{"compound": "H_i near the SiO2/4H-SiC interface on the polar c-plane faces", "system": "4.6 Å into the 4H-SiC from interface 1, the Si face, (0001), of 4H-SiC against SiO2, bonded to 1 C + 1 Si at charge +1, bonded to 3 Si at charge -1", "method": "hybrid DFT (HSE06)", "remark": "one site in one model; a metastable level; its depth differs with its charge; this method missed its lab check", "(0/-1) charge transition level above the VBM of 4H-SiC [eV]": 1.21, "ε(0/-1) relative to the conduction band minimum of 4H-SiC, measured downward [eV]": 1.92, "ε(0/-1) − E_VBM, a-SiO2 [eV]": 3.32, "(0/-1) charge transition level below the CBM of amorphous SiO2 [eV]": 4.15}
{"compound": "interstitially incorporated H close to where the Al2O3 film meets the 4H-SiC(0001) substrate", "system": "5.2 Å into the 4H-SiC from interface 1, the Si face, (0001), of 4H-SiC against Al2O3, bonded to 1 C + 1 Si at charge +1, bonded to 4 Si at charge -1", "method": "HISS", "remark": "one site in one model; the same calculation in HSE06 missed its lab check", "(+1/-1) charge transition level above the VBM of 4H-SiC [eV]": 2.15}